crystal & symmetry & case & functional & remark & result \\
\hline
HfSnSe$_2$Te$_2$ & P3m1 & under an applied pressure of 3 GPa & DFT (LDA) & - & DOS within ~0.4 eV of E$_F$ 0.316 states/eV per atom \\
Li7Mg5Ni4Ag2 & Cm & +1% biaxial strain in the (001) plane & r²SCAN+SOC & - & DOS within ~0.4 eV of E$_F$ 0.401 states/eV per atom \\
TiRu$_6$Si$_5$ & Cmmm & -0.5% [010] uniaxial strain & DFT-PBEsol & - & DOS within ~0.4 eV of E$_F$ 0.201 states/eV per atom; E$_{strained}$ − E$_{unstrained}$ 0.297 meV/atom; σ (uniaxial, tension positive) -1.488 GPa \\
Co15AgSn4 & P4/mmm & - & DFT (LDA) & - & DOS within ~0.4 eV of E$_F$ 1.610 states/eV per atom; spin polarisation of the electronic states near the Fermi level -62.75 %; highest spin moment of any atom 1.647 Bohr magnetons \\
SnAu2H8 & P-1 & -0.8% uniaxial strain along [100] & r²SCAN-L & doubtful: the average over energy may be far from the value at the Fermi level itself, and can even change the other way & DOS within ~0.4 eV of E$_F$ 0.036 states/eV per atom \\
CoZr$_4$N$_5$ & I4/m & in the ferromagnetic phase & DFT (LDA) & - & DOS within ~0.4 eV of E$_F$ 0.403 states/eV per atom; spin polarisation of the electronic states near the Fermi level -31.27 %; highest spin moment of any atom 2.028 Bohr magnetons \\
Mn9Cd3CN2 & P-3m1 & - & DFT-r2SCAN & - & DOS within ~0.4 eV of E$_F$ 0.346 states/eV per atom; spin polarisation of the electronic states near the Fermi level -46.63 %; highest spin moment of any atom 3.412 Bohr magnetons \\
Mo$_3$VO$_8$ & Pmm2 & - & DFT-r2SCAN & doubtful & DOS within ~0.4 eV of E$_F$ 0.432 states/eV per atom; spin polarisation of the electronic states near the Fermi level 20.68 %; highest spin moment of any atom 1.505 Bohr magnetons \\
ZrCo$_6$Ge$_4$Si$_2$ & P$\bar{6}$m2 & +3% biaxial (0001) strain at constant perpendicular cell length & DFT-PBEsol & - & DOS within ~0.4 eV of E$_F$ 0.750 states/eV per atom; E$_{strained}$ − E$_{unstrained}$ 27.65 meV/atom; average of the two in-plane principal stresses (tension taken as positive) 11.14 GPa \\
Zr$_5$Ge$_3$ & P6$_3$/mcm & - & DFT-r2SCAN & - & DOS within ~0.4 eV of E$_F$ 0.492 states/eV per atom \\
VSe$_5$ & Cmcm & in the ferromagnetic phase & rev-vdW-DF2 & doubtful & DOS within ~0.4 eV of E$_F$ 0.306 states/eV per atom \\
Fe$_2$Co$_7$Pt$_3$ & Cm & -1% (001) biaxial strain & DFT-HSE06 & - & DOS within ~0.4 eV of E$_F$ 0.324 states/eV per atom; spin polarisation of the electronic states near the Fermi level -35.36 %; highest spin moment of any atom 3.384 Bohr magnetons \\